Simulation summary

| Formula | Space group | Case | Functional | Remark | Surface formation energy [J m-2] |
|---|---|---|---|---|---|
| rhombohedral PdScO2 | R-3m | (01-12) surface plane | DFT-PBEsol | - | 0.77 |
| hexagonal ordered WSe1.5S0.5 | P-6m2 | (10-16) surface plane | r2SCAN+rVV10 | may be polar | 1.25 |
| rock-salt CdTe | Fm-3m | (311) surface | r2SCAN+rVV10 | perhaps lowered by a distortion | 0.40 |
| monoclinic Cs4BiSb3 | P2_1 | (001) surface plane | DFT (r2SCAN) | - | 0.16 |